DFT results

| Compound | Symmetry | System | Theory | Result |
|---|---|---|---|---|
| cubic Ni6NAsBi2 | Fm-3m | - | DFT (r2SCAN) | density of states within about 0.2 eV of the Fermi level 0.422 states/eV per atom |
| SnMnS3 | P21/m | on the lattice of CoMnS3 | DFT (r2SCAN) | density of states within about 0.2 eV of the Fermi level 0.370 states/eV per atom; spin polarisation near the Fermi level 21.52 %; largest spin moment on one atom 1.216 μB |
| Co2Ni2AgAl5 | P2/m | - | DFT (PBEsol) | density of states within about 0.2 eV of the Fermi level 0.511 states/eV per atom |
| rhombohedral LaYSbBi | R3m | [11-20] axis strained uniaxially by -2% | r2SCAN+D3(BJ)-ATM+SOC | density of states within about 0.2 eV of the Fermi level 0.138 states/eV per atom |